DFT results

ordered Ti2Ge0.5Si0.5 (P4/mcc, #124), neutral Ge monovacancy, 24-atom supercell
functional: MS2
density of states within about 0.4 eV of the Fermi energy: 0.744 states/eV per atom

ordered In0.75Ga0.25P0.25As0.75 (P3m1, #156)
functional: HSE06
theoretical max. energy gap near E_F: 0.564 eV
theoretical occupied-unoccupied gap: 0.564 eV

SrAu2Ga2Sn(11-20) (P-3m1, #164), thickness t = 6.8 Å
functional: r2SCAN
surface energy σ: 0.67 J/m²

MgTiCu4 (F-43m, #216)
functional: AM05
density of states within about 0.4 eV of the Fermi energy: 0.695 states/eV per atom

Cd2ZnSeTe2 (Cmc21), (100) surface, 6.6 Å film
functional: sX-LDA
theoretical minimum direct band gap: 2.204 eV

Ca2PdH4(100) (I4/mmm, #139), thickness t = 3.5 Å
functional: r2SCAN
surface energy σ: 0.64 J/m²

SrPd2Bi (R-3m, #166), neutral Sr monovacancy, 32-atom supercell
functional: PBEsol
density of states within about 0.4 eV of the Fermi energy: 0.493 states/eV per atom

Ti6TaIn5(010) (Cmmm, #65), thickness t = 19.7 Å
functional: r2SCAN+D3(BJ)
surface energy σ: 1.67 J/m²

In5AlAs6 (P3m1, #156)
functional: r2SCAN
lattice parameter a: 4.268 Å
c-axis length: 20.92 Å

Zr2SbP (P63/mmc), (11-20) surface, 7.6 Å film
functional: PBEsol
density of states within about 0.2 eV of the Fermi energy: 0.584 states/eV per atom

cubic BaFeO3 (Pm-3m), Ni substituting for Fe, 1 in 7
functional: r2SCAN
remark: doubtful: the cells may differ in a second way, such as a distortion that only some of them made, so their differences needn't come from the stated change
density of states within about 0.4 eV of the Fermi energy: 0.127 states/eV per atom
spin polarization near the Fermi level: 53.25 %
maximum atom-resolved spin moment: 3.060 μ_B

RuCuAl2(110) (Fm-3m, #225), thickness t = 8.4 Å
functional: vdW-DF-C09
E_vac − E_F: 4.65 eV

Fe2NiZnN (P4/mmm, #123), Mn incorporated on the Ni sublattice, Mn doping level: 25%
functional: v2-sregTM
density of states within about 0.4 eV of the Fermi energy: 0.665 states/eV per atom
spin polarization near the Fermi level: -46.09 %
net magnetic moment of the simulation cell (spin only): 21.72 μ_B
maximum atom-resolved spin moment: 3.114 μ_B

Ga3SiCN3 (Pm, #6), neutral C monovacancy, 32-atom supercell
functional: HSE06
theoretical max. energy gap near E_F: 1.698 eV
theoretical occupied-unoccupied gap: 0.732 eV
net magnetic moment of the simulation cell (spin only): 2 μ_B
maximum atom-resolved spin moment: 0.103 μ_B

La3AgO6 (P2/m), (110) surface, 9.5 Å film
functional: HSEsol
theoretical electronic band gap: 2.47 eV

V4CP2N (P-3m1, #164), neutral N monovacancy, 32-atom supercell
functional: r2SCAN
density of states within about 0.4 eV of the Fermi energy: 0.508 states/eV per atom